r2SCAN+SOC predicts that Sb at the Si position (Sb_Si) in A15 Nb3Si [Pm-3n] (1 in 8) has an electronic DOS in a window of about ±0.4 eV centered on the Fermi energy of 0.987 states/eV per atom.

WC gives Au at the Pt position (Au_Pt) (4-fold site) in Al4PdPt3Ca2 [P-4m2] (1 in 12) an electronic DOS in a window of about ±0.4 eV centered on the Fermi energy of 0.488 states/eV per atom.

r2SCAN+D3(BJ)+SOC gives ZrY3As4 [Cmmm] an electronic DOS in a window of about ±0.4 eV centered on the Fermi energy of 0.250 states/eV per atom.

rMS-RPBEl gives Al6CoSi2 [P31m] an electronic DOS in a window of about ±0.4 eV centered on the Fermi energy of 0.259 states/eV per atom.

HSE06 gives a neutral Y vacancy in CaYZn4 [Immm] (24-atom cell) an electronic DOS in a window of about ±0.4 eV centered on the Fermi energy of 0.532 states/eV per atom.

PBEsol gives Cd3ZnMn3Sc2 [Cm] an electronic DOS in a window of about ±0.4 eV centered on the Fermi energy of 0.822 states/eV per atom and an energy relative to the composition-weighted average of Sc2Mn3Zn4 and Sc2Mn3Cd4 in their Fmmm forms of 2.321 meV per atom.

vdW-DF3-opt1 predicts that ruthenium metal has an electronic DOS in a window of about ±0.4 eV centered on the Fermi energy of 0.817 states/eV per atom.

r2SCAN+SOC predicts that TiHfN2 [R3m] has an electronic DOS in a window of about ±0.4 eV centered on the Fermi energy of 0.367 states/eV per atom.

r²SCAN predicts that C at the N position (C_N) (site 3 of 8) in Ti5Zr2HfN8 [R3m] (4.17% C) has an electronic DOS in a window of about ±0.4 eV centered on the Fermi energy of 0.378 states/eV per atom.

r2SCAN+SOC predicts that Sc8P3S4O [R-3m] has an electronic DOS in a window of about ±0.4 eV centered on the Fermi energy of 0.395 states/eV per atom.

PBEsol gives As at the Si position (As_Si) (site 1 of 4) in Fe3MnSi8 [P4/mmm] (6.25% As) an electronic DOS in a window of about ±0.4 eV centered on the Fermi energy of 0.456 states/eV per atom, a spin polarization around the Fermi energy of 5.01 % and a largest on-site spin moment of 0.170 μB.

HSE06 predicts that Nb substituting for Sc in ScZr3Ru4 [R-3m] (1 in 4) has an electronic DOS in a window of about ±0.4 eV centered on the Fermi energy of 0.197 states/eV per atom.

LDA predicts that a neutral N vacancy (next to 4 Hf and 2 Ti) in Hf3TiN2 [Amm2] (24-atom cell) has an electronic DOS in a window of about ±0.4 eV centered on the Fermi energy of 0.559 states/eV per atom.

r2SCAN-L predicts that Zn3Cu2PtHf3 [P31m] has an electronic DOS in a window of about ±0.4 eV centered on the Fermi energy of 0.692 states/eV per atom.

r2SCAN+D3(BJ)+SOC predicts that Sc2SbSe [C2/m] has an electronic DOS in a window of about ±0.4 eV centered on the Fermi energy of 0.471 states/eV per atom.

PBEsol predicts that Co2Cu4Ba4O4SeS3 [Amm2] has an electronic DOS in a window of about ±0.4 eV centered on the Fermi energy of 0.459 states/eV per atom, a spin polarization around the Fermi energy of -51.35 %, a largest on-site spin moment of 1.692 μB and an energy relative to the composition-weighted average of Ba2Cu2CoO2S2 and Ba2Cu2CoO2Se2 in their I4/mmm forms of 1.798 meV per atom.

HISS predicts that Ga at the In position (Ga_In) (10-fold site) in In5Ag4 [C2/m] (1 in 15) has an electronic DOS in a window of about ±0.4 eV centered on the Fermi energy of 0.249 states/eV per atom.

TM predicts that ZnAg2Sr5 [Fmmm] has an electronic DOS in a window of about ±0.4 eV centered on the Fermi energy of 0.820 states/eV per atom.

PBEsol gives Br at the Se position (Br_Se) in CuY8Te4Se3 [R-3m] (1 in 6) an electronic DOS in a window of about ±0.4 eV centered on the Fermi energy of 0.497 states/eV per atom.

HSE06 predicts that Ni at the vanadium position (Ni_V) (site 1 of 3) in pentavanadium octasulfide [C2/m] (1 in 10) has an electronic DOS in a window of about ±0.4 eV centered on the Fermi energy of 0.145 states/eV per atom, a spin polarization around the Fermi energy of 16.80 %, a cell spin magnetic moment of 11.11 μB and a largest on-site spin moment of 1.731 μB.

PBEsol gives neutral antisite W on the Pt sublattice (W_Pt) (site 2 of 2) in Pt3W [Pmmn] (32-atom cell) an electronic DOS in a window of about ±0.4 eV centered on the Fermi energy of 0.645 states/eV per atom.

PBEsol gives a neutral Cu vacancy in Ac2CoCuO6 [C2/m] (40-atom cell) an electronic DOS in a window of about ±0.4 eV centered on the Fermi energy of 0.554 states/eV per atom, a spin polarization around the Fermi energy of -65.34 % and a largest on-site spin moment of 1.177 μB.

HISS gives Pt at the Ir position (Pt_Ir) in IrNbTa2 [P42/mmc] (1 in 8) an electronic DOS in a window of about ±0.4 eV centered on the Fermi energy of 0.420 states/eV per atom.

PBEsol gives C substituting for N (site 2 of 4) in Hf5Zr2N7 [I4/mmm] (7.14% C) an electronic DOS in a window of about ±0.4 eV centered on the Fermi energy of 0.289 states/eV per atom.